First-principles data

## LiNbO2 (P63/mmc)
DFT (PBE) results
theoretical density: 5.63 g/cm³
signed distance to the hull of all other phases (positive above): -91 meV per atom
crystal binding energy relative to isolated atoms: 6.10 eV atom⁻¹

## Eu3 In1 O1 (Pm3̄m)
DFT (r2SCAN) results
theoretical density: 7.61 g/cm³
signed distance to the hull of all other phases (positive above): -40 meV per atom
crystal binding energy relative to isolated atoms: 3.88 eV atom⁻¹
total DOS at the Fermi energy: 1.55 per eV per atom

## CdI2-type SiS2 (P-3m1)
r2SCAN+rVV10 results
theoretical density: 2.79 g/cm³
signed distance to the hull of all other phases (positive above): 98 meV per atom
crystal binding energy relative to isolated atoms: 4.31 eV atom⁻¹
expt.: SiS2 (Ibam): cohesive energy 4.21 eV per atom (heats of formation); SiS2 (orthorhombic, Ibam): density 2.04 g/cm³

## Au4 Ce3 Si4 (Immm)
DFT (r2SCAN) results
theoretical density: 9.48 g/cm³
signed distance to the hull of all other phases (positive above): -9 meV per atom
crystal binding energy relative to isolated atoms: 4.81 eV atom⁻¹
total DOS at the Fermi energy: 0.42 per eV per atom

## Fe1 Mn1 O2 (P4/mmm)
r2SCAN+U results
theoretical density: 5.60 g/cm³

## B1 Mo1 P1 (P6₃/mmc)
DFT (r2SCAN) results
theoretical density: 6.75 g/cm³
signed distance to the hull of all other phases (positive above): 1153 meV per atom
crystal binding energy relative to isolated atoms: 4.49 eV atom⁻¹
total DOS at the Fermi energy: 0.67 per eV per atom

## Br6 Ca2 In1 Rb1 (Pmn2₁)
r2SCAN+rVV10 results
theoretical density: 3.79 g/cm³
signed distance to the hull of all other phases (positive above): 13 meV per atom
crystal binding energy relative to isolated atoms: 3.62 eV atom⁻¹

## CrB₂ (chromium diboride) (P6̄m2)
DFT (PBE) results
theoretical density: 5.11 g/cm³
signed distance to the hull of all other phases (positive above): 56 meV per atom
crystal binding energy relative to isolated atoms: 5.91 eV atom⁻¹
total DOS at the Fermi energy: 0.44 per eV per atom
expt.: CrB2 (P6/mmm): density 5.22 g/cm³ (pycnometry)

## La2 Mg1 O6 V1 (P2₁/c)
r2SCAN+U results
theoretical density: 6.18 g/cm³
signed distance to the hull of all other phases (positive above): 28 meV per atom

## Ge1 O2 Sn1 (Pmma)
r2SCAN+rVV10 results
theoretical density: 6.01 g/cm³
signed distance to the hull of all other phases (positive above): 188 meV per atom
crystal binding energy relative to isolated atoms: 4.58 eV atom⁻¹

## Au1 F8 Sn1 (P1̄), treated as non-magnetic
DFT (PBE) results
theoretical density: 4.24 g/cm³
crystal binding energy relative to isolated atoms: 3.14 eV atom⁻¹

## HfO2 (P42/nmc)
DFT (r2SCAN) results
theoretical density: 10.58 g/cm³
signed distance to the hull of all other phases (positive above): 49 meV per atom
crystal binding energy relative to isolated atoms: 7.80 eV atom⁻¹
expt.: HfO2 (monoclinic, P21/c): cohesive energy 7.81 eV per atom (atomization enthalpy at 298 K, thermochemical cycle); HfO2 (tetragonal, P42/nmc): density 10.01 g/cm³ (high-temperature phase)